Calculated properties

crystal  symmetry  system  theory  remark  result
HfZrO4  Pc  Fe on Hf's site, polar orthorhombic phase, Hf and Zr in alternate (001) planes, charge -1, spin 5/2, about C1 symmetry, nucleus: Hf with 7 O at 2.03 to 2.30 Å, 3.71 Å from the atom with the most spin  DD-PBE0 on HSE06 geometries  hardly checked against measurements for such a metal; the isotropic part lacks core polarization  isotropic ¹⁷⁷Hf hyperfine coupling a 1.53 MHz; axial ¹⁷⁷Hf hyperfine coupling b (A∥ = a + 2b) 0.23 MHz
gas-phase dissociation tBu-amd⁻ → CH3C(N)NC(CH3)3⁻ + tBu  -  parent molecule: the neutral radical of the N,N'-di-tert-butylacetamidinato ligand  ωB97M-V//ωB97X-D3(BJ)  not checked against measurements  dissociation energy at 0 K 2.89 eV